Calculations on monoclinic Cl4MnZn (No. 12) with vdW-DF (remark: doubtful: it includes the strain energy of another functional's geometry) yield a formation energy of -1.44 eV/atom.
Calculations on orthorhombic ordered Ba1.5Sr0.5Bi (No. 71) with PBE yield a volume of 44.8 Å³/atom.
Calculations on the (11-20) facet of trigonal AsGaInN (No. 156) (5.6 Å film) with r2SCAN (remark: doubtful: it includes the strain energy of another functional's geometry) yield a surface energy of 0.16 J/m2.
Calculations on a sheet of In2TeSe (R3m) (2 layers) with PBE+D4 (remark: doubtful) yield an ionization potential of 5.06 eV.
With WC, we obtain for the (100) surface of TaReSi4 (C2/m) (4.0 Å film) a density of states within about 0.2 eV of the Fermi level of 0.975 states/eV per atom.
With PBE, we obtain for the (10-10) facet of hcp aluminum (No. 194) (12.4 Å film) a surface energy of 0.85 J/m2. Experiment gives Al (fcc, Fm-3m) a mean surface energy of 1.169 J/m² (polycrystal, ultrasonic measurement).
With PET-OMat-S (machine-learned potential), we obtain for the (11-20) facet of trigonal AlCNW (No. 156) (6.2 Å film) a surface energy of 1.60 J/m2.
Calculations on the (110) facet of tetragonal ordered Sc0.8Al0.2N (No. 87) (19.6 Å film) with PBEsol yield a surface energy of 2.17 J/m2.
Calculations on the (11-20) facet of rhombohedral ordered Cd0.5Zn0.5Se0.5Te0.5 (No. 160) (6.4 Å film) with PBEsol yield a surface energy of 0.36 J/m2.
Calculations on Fe substituting for Ni in CoNiSi4 (P4/mmm) (1 in 4) with AM05 yield a density of states within about 0.4 eV of the Fermi level of 0.283 states/eV per atom.
Calculations on a 2D sheet of hexagonal hafnium disulfide (No. 186) (1 layer) with PBE yield an electron affinity of 5.25 eV.
Calculations on a 2D sheet of 3R-tantalum diselenide (4 layers) with r2SCAN+rVV10 yield a density of states within about 0.2 eV of the Fermi level of 0.747 states/eV per atom.